Task: estimate the r²SCAN+D3(BJ)-ATM result for the point defect S<sub>Se</sub> in Sc<sub>4</sub>As<sub>3</sub>Se [#65] (1 out of 4).
Answer: density of states within about 0.4 eV of the Fermi energy 0.254 states/eV per atom

Q: What does DFT-HSE06 give for Ca<sub>2</sub>Ni [#2]?
A: The theoretical energy gap is 0.0 eV.

Task: estimate the AM05 result for the point defect Sb<sub>Ta</sub> in TaMoN [#129] (1 out of 8).
Answer: density of states within about 0.4 eV of the Fermi energy 0.295 states/eV per atom

Q: What does HISS give for PtPb3Bi [P42/mnm]?
A: The density of states within about 0.4 eV of the Fermi energy is 0.359 states/eV per atom.

Task: estimate the r²SCAN+rVV10 result for Y substituting for La in La2FeSnO6 [R-3] (1 in 6) (remark: not the ground state).
Answer: net magnetic moment of the simulation cell (spin only) 12 μB and maximum atom-resolved spin moment 3.566 μB

Task: estimate the HISS result for LaCu<sub>4</sub>P<sub>3</sub> [#123].
Answer: density of states within about 0.4 eV of the Fermi energy 0.264 states/eV per atom

Task: estimate the r²SCAN+D3(BJ) result for karelianite (V<sub>2</sub>O<sub>3</sub>).
Answer: total magnetic moment per atom 0.8 μ_B/atom

Q: What does BEEF-vdW give for TaNi<sub>2</sub>AlGe<sub>2</sub> [#107] (remark: doubtful: the cell and its end members may not have kept one structure)?
A: The mixing energy relative to TaNi<sub>2</sub>Al<sub>3</sub> and TaNi<sub>2</sub>Ge<sub>3</sub> in the P4/mmm structure is -5.325 meV/atom.

Q: What does HSE12s give for RbUCuS3 [Cmcm]?
A: The maximum atom-resolved spin moment is 1.874 μB.

Q: What does DFT-r2SCAN give for the point defect C<sub>N</sub> (site 2 of 8) in InAlN<sub>2</sub> [#6] (C doping level: 6.25%) (remark: doubtful: the k-mesh, or the interpolation on it, may be too coarse)?
A: The net magnetic moment of the simulation cell (spin only) is 0.498 μB and the maximum atom-resolved spin moment is 0.180 μB.

Task: estimate the DFT-r2SCAN result for ZnCd<sub>3</sub>Hg<sub>2</sub>O<sub>6</sub> [#8].
Answer: ΔE<sub>f</sub> -1.0 eV atom⁻¹

Q: What does DFT-PBEsol give for a slab cut parallel to the (0001) plane of AcAt<sub>3</sub> (~12 Å thick)?
A: The a-axis length is 9.088 Å, the average nearest-neighbor distance is 3.407 Å and the distance between the outermost atomic planes is 10.42 Å.

Q: What does vdW-DF2 give for the point defect In<sub>Sb</sub> in SrAgCu<sub>2</sub>Sb<sub>2</sub> [#164] (1 out of 8) (remark: doubtful: it includes the strain energy of another functional's geometry)?
A: The substitutional energy is 0.3 eV.

Task: estimate the DFT-PBEsol result for the (10-10) ScAgSn surface [#186] (d<sub>slab</sub> = 7.9 Å).
Answer: vacuum work function 4.6 eV

Task: estimate the mBEEF result for a 2D form of Ge<sub>2</sub>O<sub>3</sub> [#148] (N = 2 layers).
Answer: average electron effective mass 1.43 m0

Task: estimate the vdW-DF-cx result for the (110) HfTiSe<sub>4</sub> surface [#74] (d<sub>slab</sub> = 5.2 Å).
Answer: ionisation energy 5.6 eV